DFT results

monoclinic Hf2AlSn (P2_1/m, No. 11)
functional: r2SCAN
plasma frequency: 3.48 eV
rms Fermi velocity: 4.70 ×10⁵ m/s
resistivity times mean free path: 20.0 ×10⁻¹⁶ Ω m²
lowest plasma frequency: 2.78 eV
highest plasma frequency: 4.28 eV
resistivity times mean free path along best axis: 12.9 ×10⁻¹⁶ Ω m²